First-principles data

When the band of the umbrella of GeH3 bonded to Si (2 modes per cell) at the reacting site after the step Ge2H6(g) → GeH3* + GeH3* (at an adatom and the nearest rest atom (bare Si and bare Si)) on clean Si(111) 2×2 adatom reconstruction (cell area 1.5 nm²) is calculated with DFT-PBEsol (remark: not checked against measurements; the product may have lower forms), the per-cell infrared absorption intensity for light polarized normal to the surface is 180 km/mol.

We ran DD-PBE0 on HSE06 geometries on a C–S defect pair (C_O–S_O) in monoclinic hafnium oxide (charge +1, spin 1/2, on the O site with 3 Hf at a mean 2.08 Å and the O site with 3 Hf at a mean 2.08 Å, about C1 symmetry, nucleus: Hf with 6 O at 2.03 to 2.27 Å, 1 C at 2.25 Å and 1 S at 3.22 Å, 2.25 Å from the atom with the most spin) and found that its integrated spin magnetization in the atom's Voronoi volume is 0.013 electrons.

We ran DD-RSH-CAM on Sn-site La in rutile tin dioxide and found that its La off-site displacement, q = +1 is 0.48 Å.

When a C atom (bonded to O and Mo; one of 4 alike) of intact adsorbed Mo(CO)6 on clean Cu2O(111) (coverage 0.81 × 10¹⁴ cm⁻²) is calculated with PBEsol ΔSCF on r2SCAN+rVV10 geometries (remark: its lab check passed, but had no case like this; another termination may be more stable; the surface is metastable, as it has a lower form; partly dissociated, with a bond stretched by over 18%; includes a rearrangement of the slab; a bond of the surface opens; less sure, as electrons probably drifted into a level that the hole pulls down), the C 1s binding energy (referenced to the vacuum level of the adsorbate-free surface, calibrated to one measured line) is 291.90 eV.

When Ge on Ga's site next to a vacancy of N in wurtzite GaN (space group P63mc) (net spin 1 μB at charge +1 and 0 μB at charge 0) is calculated with DFT-HSE06, the mass-weighted atomic displacement between the relaxed +1 and 0 charge states is 2.09 amu^½ Å and the maximum atomic displacement between charge states +1 and 0 is 0.12 Å.

We ran HSE06 on r2SCAN geometries on a Zn atom (bonded to 4 O at 1.87 to 2.05 Å) in amorphous In-Ga-Zn-O (In:Ga:Zn = 3:1:1) (defect-free quenched configuration #7) (remark: such values missed their lab check; a learned potential made the glass) and found that its C_Q(⁶⁷Zn) is -28.1 MHz.

We ran PBE0-D3(BJ) on r2SCAN+rVV10 geometries on the reaction Si-H + HCl → Si-Cl + H2 of one molecule with one Si-H bond in amorphous hydrogenated silicon with 10 at.% hydrogen content (simulated as H12Si108) (one 1.49 Å target bond screened for a low TS, attacked Si coordinated by H (1.49 Å), Si (2.34 Å), Si (2.36 Å) and Si (2.37 Å), leaving H coordinated by 1 Si) (remark: barely checked against measurements; a learned potential made the glass; other bonds change too; some cells of the glass have a lower form; probably about 0.2 eV too low, to judge by coupled cluster on molecules; the highest of 3 saddles; a higher saddle may lie on the way) and found that its ΔE‡ (relative to the separated gas molecule and glass) is 0.72 eV.

We ran ωB97M-V/SMD//B3LYP-D4 on Zr–O bond cleavage by F⁻ in the zirconium silicate cluster model Zr(OSiH3)2(OH)-OSiH3 in aqueous solution (3 additional explicit water molecules, 1 M etchant, alternative to the lowest pathway found, incoming group binds to the metal first) (remark: this method missed its lab check; the metal has fewer neighbors than in many solids, so may react far more easily than its film; the metal may hold too few waters; ωB97M-V's barriers on metals are below measured ones; forms with a further bridge, which can be much lower, were left out) and found that its Gibbs free energy of activation ΔG‡ at 25 °C for the greatest climb from the reactants or any previously reached minimum is 74.1 kJ/mol.

We ran DFT-r2SCAN on a missing O atom near the interface of noncrystalline SiO2 with the β-Ga2O3(-201) surface (1.7 Å into the β-Ga2O3 from interface 1, total charge +1, reaction: H in the O vacancy → the vacancy + H on a nearby anion) (remark: one path at one site in one model; not checked against measurements) and found that its forward barrier height is 1.56 eV, its reverse barrier is 1.55 eV and its reaction energy, ΔE is 0.01 eV.

We ran RPBE//r2SCAN+rVV10 on the etch step (*N)SiF3 + HF(g) → *NH + SiF4(g) (HF breaking the last Si-N back bond, with a neighbouring group of the surface as the proton's relay; once the site has reacted with 2 HF; the site also has a dative bond to *NH2) on amorphous Si3N4 with 4.3 NH2 and 4.3 NH per nm² (at the Si that starts bonded to F at 1.61, F at 1.61, F at 1.63, N at 1.73 and N at 2.15 Å, whose 1.73 Å bond breaks, 1.16 nm² cell) (remark: not checked against measurements; its edge-sharing tetrahedra may be unusually reactive; one patch of a glass that a learned potential made; one site of one small amorphous model; the surface is metastable, as it has a lower form) and found that its reaction energy from separated reactants to separated products is -1.09 eV, its ΔE (separated reactants → adsorbed products) is -1.00 eV and its desorption energy of the gas-phase product is -0.08 eV.

When substitutional N on the O site in amorphous Ga-Zn-O (Ga:Zn = 2:1) (at an O position whose bonds measured 1.82 and 1.95 Å to Ga and 1.98 Å to Zn before the defect was introduced) is calculated with DFT-r2SCAN (remark: a learned potential made the glass; not checked against measurements, and a related check on crystals missed; the RPA puts such levels lower in energy; one site in one model), the (-/+) transition level below the conduction band is 0.61 eV.

When zinc blende GaN co-doped with 8.33% Be and 8.33% Si on the cation sites (zero pressure, one Ga40Be4Si4N48 SQS) is calculated with HSE06 on r2SCAN+rVV10 geometries (remark: this method missed its lab check), the theoretical E_g (counting any defect levels) is 3.37 eV.

We ran r2SCAN on HSE06 geometries on Si on Al's site next to Y on Al's site in wurtzite AlN (space group P63mc) (charge 0, spin 1/2, about C1 symmetry, nucleus: Al with 4 N at 1.86 to 1.96 Å, 2.97 Å from the atom with the most spin) and found that its ²⁷Al quadrupolar coupling constant is 3.83 MHz and its integrated spin magnetization in the atom's Voronoi volume is 0.107 electrons.

We ran optB88-vdW//rev-vdW-DF2 on the reaction Ru(CH2CHCHCH2)(PhEt)* → Ru(CH2CHCHCH2)* + PhEt* on Ru(0001) precovered with 7.5 H per nm² (1.59 nm² cell, PhEt: ethylbenzene) (remark: the same calculation in rev-vdW-DF2 missed its lab check on clean surfaces' barriers; a bond is so stretched that an adsorbate may be little more than its pieces) and found that its intrinsic activation energy of the surface step, from the adsorbed reactant is 0.03 eV.

When silicon atoms randomly occupying aluminum lattice sites in IrAl (space group Pm-3m) (defect-to-lattice-site ratio 2.8:100, corresponding to 6% of the aluminum positions) is calculated with LDA on PBEsol geometries, the electronic density of states at the Fermi energy, N(E_F) is 0.39 states/(eV atom).

We ran DFT-PBEsol on a single F adatom on Ir(100) (remark: the same calculation in r2SCAN+rVV10 missed its lab check on barriers) and found that its adatom migration barrier for hopping in the most favourable direction is 0.223 eV.

We ran LC-ωPBE-D3(BJ)/SMD//B3LYP-D4 on the breaking by OH⁻ in the presence of N(CH3)4⁺, in water, of the Si-Si bond of a corner Si(OH)-Si on a ten-atom silicon cage capped with H (a (111)-face cluster model of silicon) (3 extra explicit H2O, [preassociated etchant] = 1 M, direct route, no adduct) (remark: this method missed its lab check; a lower path may exist) and found that its Gibbs free energy of activation ΔG‡ at 25 °C for the greatest climb from the reactants or any previously reached minimum is 73.8 kJ/mol and its lg(k/s⁻¹) per bond from Eyring theory at 25 °C and c(preassociated etchant) = 1 mol/L is -0.1.

When a N–vacancy defect pair (N_O–V_In) in c-indium oxide (In site with 6 O ligands, mean bond length 2.19 Å, net spin moment 1 μB when the charge is +3 and 0 μB when it is +2) is calculated with DFT-r2SCAN (remark: it has rearranged away from the named sites; one charge is never the lowest (negative U); the same atoms are lower as another defect; one charge would lose its carrier to a band; such barriers missed their lab check, and real ones can be far lower), the height of the crossing point above the initial-state minimum in the configuration coordinate diagram, electron capture at q = +3 is 0.47 eV.

We ran r2SCAN+rVV10 on the reaction Ga-O + CH3OH → Ga-OCH3 + H-O of one molecule with one Ga-O bond in a-InGaZnO4 (at one 1.86 Å bond picked as typical, with the attacked Ga bonded to 5 O, and the leaving O to 2 Ga, 1 In and 1 Zn at angles of 91°, 100° and 158° to the bond, at the transition state) (remark: a learned potential made the glass; other bonds change too; the attacked bond doesn't fully break) and found that its net charge on the attacked Ga by Bader partitioning is 1.96 e, its Bader charge on the leaving O atom is -1.29 e, its Bader charge of the molecule-derived O is -1.20 e and its net atomic charge of the transferred H from Bader analysis is 0.60 e.

We ran DFT-r2SCAN on B-site Mn in zirconium diboride (space group P6/mmm) (Δμ_i ≤ 0 and vacancy E_f ≥ 0 as the only bounds on the rich limits, no limits from other compounds) (remark: not checked against measurements; may not be converged with the cell's size) and found that its Mn impurity formation energy in the Zr-rich limit, referenced to bulk Mn is 3.20 eV and its Mn impurity formation energy in the B-rich limit, referenced to bulk Mn is 4.79 eV.

When an O atom (neighbours Ga at 1.84 Å (which has 4 O), Ga at 1.85 Å (4 O), Ga at 2.03 Å (5 O); 2.85 Å from the defect) at interstitial H (charge -1; as H on metal; nearest metals Ga at 1.5 Å, Ga at 2.6 Å, Ga at 2.8 Å, Ga at 3.4 Å and Zn at 3.4 Å) in amorphous In-Ga-Zn-O (In:Ga:Zn = 1:2:1) is calculated with HSE06 ΔSCF on r2SCAN geometries (remark: not checked against measurements; a learned potential made the glass; usually not the lowest form at this charge; includes a lasting rearrangement of the glass; without the cell's charged background, about 0.2 eV higher per unit of positive charge), the O 1s core-level shift (CLS) from the mean O binding energy in the pristine film is 0.73 eV.

We ran DFT-r2SCAN on a Si dangling bond back-bonded to three O atoms near the Si(001)/SiO2 interface, model 3 (3.6 Å into the amorphous SiO2 from interface 2, total charge 0, reaction: Si-H + HCl → Si-Cl + H2) (remark: one path at one site in one model; not checked against measurements) and found that its forward barrier height is 1.58 eV, its reverse barrier is 2.07 eV and its reaction energy, ΔE is -0.50 eV.

When an ordered monolayer of the alcohol C10H5F17O (R-OH → RO* + ½ H2, R = 1H,1H,2H,2H-perfluorodecyl) on adsorbate-free Au(111) surface (grafting density 2.29 molecules/nm², 1 per simulation cell) is calculated with rev-vdW-DF2 (remark: this kind of calculation missed its lab check; such changes were mostly too negative; without the herringbone reconstruction), the work-function modification Δϕ due to the coating is 0.38 eV.

When the reaction SiF3* → SiF2* + F* on Si-terminated HfSi(210) (axes b < c < a) is calculated with harmonic transition-state theory on r2SCAN+rVV10//rev-vdW-DF2 (remark: the same calculation in rev-vdW-DF2 missed its lab check on barriers), the log10 of the rate constant of the forward reaction in s⁻¹ at 200 °C is 9.1, the log10 of the rate constant of the forward reaction in s⁻¹ at 300 °C is 9.8, the log10 of the rate constant of the forward reaction in s⁻¹ at 400 °C is 10.3 and the log10 of the site-normalized backward rate constant in s⁻¹ at unit coverages, 300 °C is 10.0.